Simulation summary

DFT-r2SCAN run on CaIrIn₄ (Pmma), (211) surface plane finished: electron work function = 4.0 eV
DFT-r2SCAN run on Nb₄MoMn (P4/mmm), (101) surface plane, no spin finished: electron work function = 3.5 eV
DFT-r2SCAN run on HfIrZn (Cmcm), (041) surface plane finished: electron work function = 3.6 eV
DFT-r2SCAN run on Ta₄Ir₅ (I4/mmm), (301) surface plane finished: electron work function = 5.0 eV
DFT-r2SCAN run on Tl₂In (Cmmm), (131) surface plane finished: electron work function = 3.7 eV
DFT-r2SCAN run on La3HgO2 (C2/m), (001) surface finished: electron work function = 2.9 eV
DFT-r2SCAN run on LiSc₃Rh₄ (R3̄m), (101̄0) surface plane finished: electron work function = 3.6 eV
DFT-r2SCAN run on Y3Pd2In3 (P-62m), (10-10) surface finished: electron work function = 3.8 eV